Simulation summary

We ran r²SCAN ΔSCF on r²SCAN+rVV10 geometries on a C atom (in C2F3O2; bonded to 2 O and C) of the adsorbed product of the step OH* + CF3COOH → O2CCF3* + H2O on hydroxylated MgO(111) surface with 13.1 bridging OH groups per nm² (θ = 1.09 nm⁻²) (remark: its lab check passed, but had no case like this; the product may have lower forms; less sure, as electrons probably drifted into a level that the hole pulls down) and found that its BE(C 1s) relative to E_vac of the surface prior to adsorption (single-line experimental calibration) is 291.92 eV.

When the etch step *HfF3 + HF(g) → *HfF3-F + H (on 1 O) (HF splitting its H-F bond; once the site has reacted with 3 HF) on bare a-HfO2 (1.19 nm² supercell) is calculated with ωB97M-V//r²SCAN+rVV10 (remark: not checked against measurements; a higher saddle may lie on the way; a lower path may exist; one patch of a glass that a learned potential made), the reaction barrier with respect to the adsorbed reactant is 1.46 eV and the saddle-point energy relative to the separated reactants is 0.22 eV.

When the reaction Fe* + 2 Cl* + PMe3(g) → Fe vacancy + FeCl2(PMe3)(g) at a top Fe atom (originally bonded to 5 Cl) on FeCl2(10-14) slab (1.50 nm² supercell) is calculated with RPBE//r²SCAN+rVV10 (remark: not checked against measurements; includes a rearrangement of the surface; its electronic state is in doubt; the vacancy's form may be peculiar to r2SCAN+rVV10), the energy of the overall reaction per atom removed is -0.88 eV.

We ran RPBE//rev-vdW-DF2 on an adlayer of atomic O on Si-terminated ZrSi2(021) (axes c < a < b) (0.92 nm² cell) (remark: not checked against measurements; the surface itself rearranges; lies above a mixture of thinner and denser layers in rev-vdW-DF2) and found that its E_form per adsorbate (mean, 6.6 nm⁻², O2(g) reference) is -3.24 eV, its E_form per adsorbate (mean, 8.7 nm⁻², O2(g) reference) is -3.21 eV, its E_form per adsorbate (mean, 10.9 nm⁻², O2(g) reference) is -3.27 eV and its E_form per adsorbate (mean, 13.1 nm⁻², O2(g) reference) is -3.27 eV.